crystal	space group	theory	volume [Å³ per atom]
K3Ag	Pm-3m	GGA-PBE	48.4